DFT results

formula; system; method; remark; aluminum interstitial or interstitialcy migration barrier in the [2-1-10] direction [eV]; aluminum interstitial or interstitialcy migration barrier in the [01-10] direction [eV]
Al diffusion along the coincidence interface of Ru(0001) with O-terminated α-quartz SiO2(0001); 13:4 coincidence cell, rotation angle 13.9°, SiO2 strained by -0.9% and -0.9%; r²SCAN; "this method missed its lab check; an idealized interface; may depend on the cell's width"; 2.11; 2.11